Q: What does SevenNet-l3i5+D3(BJ) (machine-learned potential) give for Bi incorporated on the Te sublattice in rhombohedral Cl2 Mg2 Te1 (#166) (site fraction 1/7)?
A: The substitution energy is 2.0 eV.

Task: estimate the r2SCAN+rVV10 result for Ga incorporated on the Si sublattice in tetragonal S4 Sc5 Si1 (#87) (site fraction 1/4).
Answer: substitution energy 0.5 eV

Task: estimate the MACE-MPA-0 (machine-learned potential) result for As incorporated on the S sublattice (next to 1 Cu and 3 Sc) in rhombohedral yttrium scandium copper sulfide (YSc4CuS8) (#160) (site fraction 1/16).
Answer: substitution energy 2.1 eV

Task: estimate the DFT (PBEsol) result for S substituting for Te (site 5 of 5) in MgCd4Te5 (R3m) (1 in 20).
Answer: substitution energy -0.4 eV

Task: estimate the DFT (r2SCAN) result for Zn substituting for In in Fe7InN2 (Fm-3m) (1 in 4).
Answer: substitution energy -0.6 eV

Task: estimate the DFT (r2SCAN) result for P incorporated on the C sublattice in orthorhombic C2 Si1 Zr4 (#63) (site fraction 1/8).
Answer: substitution energy -0.6 eV

Task: estimate the hybrid DFT (HSE06) result for P incorporated on the Se sublattice (site 3 of 4) in trigonal Cd5 Mg1 Se4 Te2 (#156) (site fraction 1/12) (remark: doubtful: it includes the strain energy of another functional's geometry).
Answer: substitution energy 2.5 eV

Q: What does r2SCAN+D3(BJ)-ATM give for Ba incorporated on the Rb sublattice in tetragonal rubidium lanthanum molybdenum oxide (RbLaMo2O8) (#126) (site fraction 1/4)?
A: The substitution energy is -1.1 eV.

Q: What does vdW-DF-cx give for In incorporated on the Ge sublattice (site 4 of 4) in monoclinic tin germanide (Sn5Ge7) (#3) (site fraction 1/14) (remark: doubtful: it includes the strain energy of another functional's geometry)?
A: The substitution energy is 0.4 eV.

Task: estimate the hybrid DFT (HSE06) result for Sn incorporated on the P sublattice (next to 1 Al and 3 In) in monoclinic Al1 In3 P2 Sb2 (#6) (site fraction 1/8).
Answer: substitution energy 1.7 eV

Q: What does MACE-MPA-0 (machine-learned potential) give for Ta incorporated on the Nb sublattice in tetragonal intermetallic YNb2Pd9 (#123) (site fraction 1/8)?
A: The substitution energy is -0.2 eV.

Task: estimate the DFT (PBEsol) result for O substituting for N (site 1 of 2) in Zr4N3 (P-1) (1 in 12).
Answer: substitution energy -1.4 eV

Task: estimate the PET-OMat-S (machine-learned potential) result for Au incorporated on the Ni sublattice (next to 6 Al and 6 Ni) in orthorhombic intermetallic Ni5Al3 (#65) (site fraction 1/20).
Answer: substitution energy 0.7 eV

Q: What does rev-vdW-DF2 give for Sb substituting for Pt (site 1 of 2) in TiPt3Te8 (P-3m1) (1 in 12) (remark: doubtful: it includes the strain energy of another functional's geometry)?
A: The substitution energy is 1.4 eV.

Q: What does r2SCAN+SOC give for Ge incorporated on the In sublattice in L12 Pt3In (site fraction 1/8)?
A: The substitution energy is 0.8 eV.

Task: estimate the DFT (r2SCAN) result for Ga incorporated on the Si sublattice (site 2 of 5) in orthorhombic tin silicide (SnSi5) (#36) (site fraction 1/30).
Answer: substitution energy 0.1 eV

Q: What does BEEF-vdW give for Pb incorporated on the Mg sublattice in hexagonal magnesium titanium indium carbide (MgTi4InC2) (#187) (site fraction 1/4)?
A: The substitution energy is -1.1 eV.

Q: What does DFT (PBEsol) give for I substituting for Te in BeTe (P42/mnm) (1 in 16)?
A: The substitution energy is 1.7 eV.

Task: estimate the hybrid DFT (HSE06) result for Ca incorporated on the Na sublattice in cubic potassium sodium tantalum oxide (KNaTa2O6) (#225) (site fraction 1/4) (remark: doubtful: it includes the strain energy of another functional's geometry).
Answer: substitution energy -1.4 eV

Task: estimate the DFT (PBEsol) result for Sc substituting for Ir in IrGe4 (P3121) (1 in 6).
Answer: substitution energy 1.7 eV

Q: What does AM05 give for Cd incorporated on the Pd sublattice in tetragonal lanthanum cobalt palladium carbide (La2CoPdC) (#123) (site fraction 1/6) (remark: doubtful: it includes the strain energy of another functional's geometry)?
A: The substitution energy is 0.7 eV.

Q: What does vdW-DF2 give for Pb substituting for Ga in Ti3Ga2O (P4132) (1 in 8) (remark: doubtful: it includes the strain energy of another functional's geometry)?
A: The substitution energy is 2.3 eV.

Q: What does hybrid DFT (HSE06) give for In substituting for Ir (4-fold site) in La2Ir3AgSb4 (P-4m2) (1 in 12) (remark: doubtful: it includes the strain energy of another functional's geometry)?
A: The substitution energy is 0.2 eV.

Task: estimate the mBEEF result for Mg incorporated on the In sublattice in tetragonal intermetallic Ca5In (#123) (site fraction 1/4) (remark: doubtful: it includes the strain energy of another functional's geometry).
Answer: substitution energy 1.0 eV